Calculated properties

Formula  Space group  Theory  ΔEf [eV per atom]
monoclinic Mo3ReSSe7  Pm  r²SCAN+D3(BJ)  -0.6